DFT results

Calculations on BiIn2Ni3 (space group P6/mmm, hexagonal) (ε_biax = +2.25% in the (0001) plane, all other strains zero) with LDA (VWN) yield a density of states within about 0.2 eV of the Fermi level of 0.774 states/eV per atom.
Calculations on FeZn12 (space group Im-3, cubic) with r2SCAN+rVV10 yield a volume of 14.3 Å³ per atom.
With DD-RSH-CAM, we obtain for HfSSe (space group P6_3mc, hexagonal) a calculated band gap of 1.46 eV.
With EAM (force field), we obtain for Ni5Cu3 (space group Cmmm) a volume of 11.2 Å³ per atom.
Calculations on Ir3Te4 (space group R-3m, rhombohedral) with r²SCAN yield a volume of 23.9 Å³ per atom.
With PET-OMAD-S (machine-learned potential), we obtain for Al3As5Ga4Sb2 (space group Imm2, orthorhombic) an elastic Debye temperature of 304.6 K.
Calculations on La3N3Ni (space group P4/mmm, tetragonal) with GGA-PBEsol (remark: without LO-TO splitting) yield a highest zone-center phonon frequency of 574 cm⁻¹.
Calculations on AsSb2Se4 (space group R-3m, rhombohedral) with rVV10 yield a calculated band gap of 0.00 eV.
With GGA-PBEsol, we obtain for BN2Sc (space group C2/m, monoclinic) (+1% uniaxial strain parallel to [100]) a volume of 9.1 Å³ per atom.
With HSE, we obtain for C2Mo3N2Ti5 (space group C2, monoclinic) a density of states within about 0.4 eV of the Fermi level of 0.413 states/eV per atom.
Calculations on HgMnTe2 (space group R-3m, rhombohedral) (all spins aligned parallel) with GGA-PBEsol yield a lattice constant a of 3.810 Å, a lattice constant c of 23.61 Å, a density of 8.574 g/cm³ and a mean distance to the nearest neighbour of 2.820 Å.
With r²SCAN, we obtain for Zr3CuP (space group Cmcm) a bulk modulus of 120 GPa.
With HSE, we obtain for Ga4ScTa2 (space group I4/mmm, tetragonal) ((001)-plane biaxial strain: -0.75%) a density of states within about 0.2 eV of the Fermi level of 0.281 states/eV per atom, an energy relative to the unstrained cell of 1.931 meV/atom and a mean in-plane stress, positive in tension of -2.357 GPa.
Calculations on AuBaP (space group I-4m2, tetragonal) with r²SCAN yield a density of states within about 0.2 eV of the Fermi level of 0.117 states/eV per atom, a shear modulus (Hill average) of 29.79 GPa, a Young's modulus (Hill average) of 77.06 GPa, an elastic constant C11 of 100.8 GPa, an elastic constant C12 of 44.81 GPa and an elastic constant C13 of 35.69 GPa.
With RPA@r2SCAN, we obtain for Al2Ni3PdTi2 (space group P3m1, trigonal) a formation energy of -0.55 eV per atom.
Calculations on C6H12P2O8 (space group P-1, triclinic) with MS1 (remark: doubtful: it includes the strain energy of another functional's geometry) yield a formation energy of -0.63 eV per atom.
With GLLB-SC, we obtain for Si2CN4 (space group Aea2) (-1.5% biaxial strain in the (010) plane) (remark: doubtful) a hole mass (harmonic mean over directions) of 2.940 m_e.
Calculations on BaCs2Pb2Te4 (space group C2/m, monoclinic) with GGA-PBEsol yield a mean electron effective mass of 0.25 electron masses.
Calculations on Pd2Ta5 (space group I4/mmm, tetragonal) (+1.2% uniaxial strain parallel to [100]) with r²SCAN yield a volume of 17.2 Å³ per atom.
Calculations on Cs2MoOBr5 (space group I4mm) with HSE yield a calculated band gap of 2.46 eV.
Calculations on P4Se7Si (space group P-3m1, trigonal) with rVV10 yield a bulk modulus of 46 GPa.
With revTPSS, we obtain for CdCoRhTi (space group F-43m, cubic) a calculated band gap of 0.00 eV.
Calculations on In3NaSb2Te2 (space group P-4m2, tetragonal) with GGA-PBEsol yield a shear modulus (Hill average) of 8.63 GPa, a Young's modulus (Hill average) of 23.67 GPa, an elastic constant C11 of 55.77 GPa, an elastic constant C12 of 13.89 GPa, an elastic constant C13 of 23.21 GPa and an elastic constant C33 of 42.53 GPa.
Calculations on CuBGe4N4 (space group P-43m) with GGA-PBEsol (remark: doubtful: two programs disagree under PBEsol) yield a volume of 26.9 Å³ per atom.
Calculations on C6Cl4S4 (space group P2_1/c, monoclinic) (+2.4% uniaxial strain parallel to [001]) with rVV10 yield a volume of 19.7 Å³ per atom.
With B1WC, we obtain for Cd2SSe3Te2Zn4 (space group Cm, monoclinic) ((001)-plane biaxial strain: -3%) a calculated smallest direct gap of 1.653 eV.
With LMBJ, we obtain for cubic KO3Ta ((110)-plane biaxial strain: +2%) a calculated band gap of 3.52 eV. In the lab, unstrained KO3Ta (cubic perovskite, Pm-3m) shows a band gap of 3.65 eV (77 K, second of two analyses of same data, Faraday effect).
Calculations on Mg2Pt4Si3Ta (space group P-4m2, tetragonal) with r2SCAN+SOC yield a formation energy of -0.65 eV per atom.
With PET-OMat-S+D3(BJ) (machine-learned potential), we obtain for Mg6S5Te (space group C2, monoclinic) a bulk modulus of 55 GPa.
Calculations on BiScZr (space group I4/mmm, tetragonal) ((110)-plane biaxial strain: -4.5%) with MACE-MPA-0 (machine-learned potential) yield an energy relative to the unstrained cell of 59.88 meV/atom and a mean in-plane stress, positive in tension of -9.777 GPa.
With GGA-PBEsol, we obtain for Fe5GaGeMn (space group Amm2, orthorhombic) (+0.5% uniaxial strain parallel to [010]) a lattice constant a of 4.091 Å, a lattice constant b of 5.105 Å, a lattice constant c of 8.774 Å, a density of 8.636 g/cm³, a mean distance to the nearest neighbour of 2.460 Å and a shortest distance from Fe to its first shell of neighbours of 2.429 Å.
With HSE, we obtain for MgGaSbS (space group R3m) a volume of 26.2 Å³ per atom.